C14H12N2Se4 (space group P-1), at 2 GPa
functional: r2SCAN+rVV10
electron band mass: 0.83 m_e

beta-SnS, +2% biaxial strain in the (010) plane
functional: DFT-HSE06
remark: doubtful
electron band mass: 0.23 m_e
experiment: unstrained SnS (orthorhombic, Pnma): electron mass 0.45 m_e (density-of-states)